DFT results

Task: estimate the PBEsol result for Mg2Hg2TeSe3 in Cm.
Answer: incompressibility 45 GPa

Q: What does PBEsol give for Ir7Ta in Fm-3m?
A: The incompressibility is 368 GPa.

Q: What does PBEsol give for ordered Ba3In2As0.5P3.5 in P1 (remark: doubtful)?
A: The static dielectric constant ε0 is 21.1.

Q: What does rVV10 give for ordered Zr0.5Hf0.5S1.5Te0.5 in P3m1 (biaxial ε∥ = -0.5%, (0001) plane) (remark: without LO-TO splitting)?
A: The highest-frequency Γ mode without LO–TO splitting is 314 cm^-1.